First-principles data

Within HSE06 hybrid DFT, a Ba(Hf)-Li(i) pair in monoclinic hafnium oxide (charge 0, spin 1/2, about C1 symmetry, nucleus: Hf with 7 O at 1.96 to 2.30 Å, 2.3 Å from the atom with the most spin) (remark: this charge is never the stable one; the isotropic part lacks core polarization) is found to have an isotropic ¹⁷⁷Hf hyperfine coupling a of -16.7 MHz and an axial ¹⁷⁷Hf hyperfine coupling b (A∥ = a + 2b) of -0.68 MHz.

Within PBEsol ΔSCF on r2SCAN+rVV10 geometries, a Ta atom (in H7N3Ta; bonded to 3 N, and to 2 N of the surface) of the adsorbed product of the step N-H* + N-Ta(NH2)4* → (N)2Ta(NH2)3* + NH3 (earlier: TaCl5 binds at N-H and loses Cl as HCl, then NH3 replaces the grafted group's Cl with NH2, releasing HCl (four times)) on AlN(10-10) slab with each top Al terminated by a single NH2 and each top N by a single H (at a coverage of 1.08/nm²) (remark: not checked against measurements; one NH2 had gained or lost an atom beforehand, which the equation doesn't show; the product may have lower forms; less sure for a transition metal in a compound) is found to have a core-level Ta 4f7/2 binding-energy shift (relative to Ta bonded to 5 Cl in gaseous TaCl5) of -5.32 eV.